{"compound": "MnSn(BO3)2", "space_group": "R-3", "method": "r2SCAN+U", "formation energy [eV per atom]": -2.38}
{"compound": "Mo1 S1 Se1", "space_group": "P6̄m2", "method": "r2SCAN+rVV10", "formation energy [eV per atom]": -0.86}
{"compound": "S2 Sb2 Se1", "space_group": "R3̄m", "method": "r2SCAN+rVV10", "formation energy [eV per atom]": -0.23}
{"compound": "Cs4 F12 Ga2 K1 Li1", "space_group": "R3̄m", "method": "r²SCAN", "formation energy [eV per atom]": -3.09}
{"compound": "Au1 Ba1 La1 Te3", "space_group": "Cmcm", "method": "r2SCAN+rVV10", "formation energy [eV per atom]": -1.53}
{"compound": "AgZnRhF6", "space_group": "P-31c", "method": "r²SCAN", "formation energy [eV per atom]": -1.92}
{"compound": "ZnBeO2", "space_group": "I-42d", "method": "r²SCAN", "formation energy [eV per atom]": -2.26}
{"compound": "Ge1 O6 Se2", "space_group": "Pa3̄", "method": "r²SCAN", "formation energy [eV per atom]": -1.12}
{"compound": "AgPtAsO6", "space_group": "P-31c", "method": "r²SCAN", "formation energy [eV per atom]": -0.70}
{"compound": "As1 Pt1 Y1", "space_group": "P6₃/mmc", "method": "r²SCAN", "formation energy [eV per atom]": -1.38}
{"compound": "rhombohedral CsGeI₃", "method": "r2SCAN+rVV10", "formation energy [eV per atom]": -0.93}
{"compound": "H5 La2", "space_group": "I4₁/amd", "method": "r²SCAN", "formation energy [eV per atom]": -0.72}
{"compound": "Ca2AlCrO5", "space_group": "Ima2", "method": "r2SCAN+U", "formation energy [eV per atom]": -3.11}
{"compound": "Mg1 Mn1 O3", "space_group": "R3̄", "method": "r2SCAN+U", "formation energy [eV per atom]": -2.39}
{"compound": "Gd1 Mo1 O6 Sr2", "space_group": "P2₁/c", "method": "r2SCAN+U", "formation energy [eV per atom]": -3.03}
{"compound": "Ba1 Ge2 Sr3", "space_group": "Pmc2₁", "method": "r²SCAN", "formation energy [eV per atom]": -0.65}
{"compound": "Au1 Ba3 Na1 O6", "space_group": "R3̄c", "method": "r²SCAN", "formation energy [eV per atom]": -2.01}
{"compound": "RbZn(SO4)Cl", "space_group": "P21/c", "method": "r²SCAN", "formation energy [eV per atom]": -1.78}
{"compound": "Hf1 Sb1 Ti2", "space_group": "Cmcm", "method": "r²SCAN", "formation energy [eV per atom]": -0.47}
{"compound": "Mn1 O4 V1", "space_group": "Imma", "method": "r2SCAN+U", "formation energy [eV per atom]": -2.20}
{"compound": "cubic double perovskite Ba₂YNbO₆", "method": "r²SCAN", "formation energy [eV per atom]": -3.40}
{"compound": "Ca4BiPO", "space_group": "I4mm", "method": "r²SCAN", "formation energy [eV per atom]": -1.81}
{"compound": "rucklidgeite (PbBi2Te4)", "space_group": "R-3m", "experimental value": "formation enthalpy = -150 kJ/mol", "method": "r2SCAN+rVV10", "formation energy [eV per atom]": -0.33}
{"compound": "Ge2 O6 Sn1", "space_group": "C2/c", "method": "r²SCAN", "formation energy [eV per atom]": -1.76}
{"compound": "Ca2 Ge1 N4 Si1", "space_group": "I4̄", "method": "r²SCAN", "formation energy [eV per atom]": -1.11}
{"compound": "B2 Co2 O5", "space_group": "P1̄", "method": "r2SCAN+U", "formation energy [eV per atom]": -2.07}
{"compound": "Ba2AuAs", "space_group": "Fm-3m", "method": "r2SCAN+rVV10", "formation energy [eV per atom]": -1.14}
{"compound": "skutterudite CeRu₄As₁₂", "method": "r²SCAN", "formation energy [eV per atom]": -0.55}
{"compound": "Ag1 Cu1 Ga1 In1 Te4", "space_group": "I4̄", "method": "r2SCAN+rVV10", "formation energy [eV per atom]": -0.32}
{"compound": "Cl1 Co1 O3 Sr2", "space_group": "P2₁/m", "method": "r2SCAN+U", "formation energy [eV per atom]": -2.43}
{"compound": "beta-SeO₂", "space_group": "Pmc2₁", "experimental value": "SeO2 (P42/mbc): formation enthalpy = -225.4 kJ/mol (298 K)", "method": "r2SCAN+rVV10", "formation energy [eV per atom]": -0.75}
{"compound": "Ta2Te3", "space_group": "C2/m", "method": "r2SCAN+rVV10", "formation energy [eV per atom]": -0.42}